Crystal; Symmetry; Method; Result
tetragonal MgV₄O₅; I4/m, No. 87; r²SCAN+U; "maximum on-site magnetic moment 2.18 Bohr magnetons; Js 0.00 T; energy advantage of parallel spin alignment over the best alternative arrangement -296 meV per magnetic atom"
orthorhombic Fe₂RuP₄; Pmn2₁, No. 31; r²SCAN+rVV10; "maximum on-site magnetic moment 1.01 Bohr magnetons; Js 0.00 T; absolute value of the spin polarization at EF 0.00 %; energy advantage of parallel spin alignment over the best alternative arrangement -48.5 meV per magnetic atom"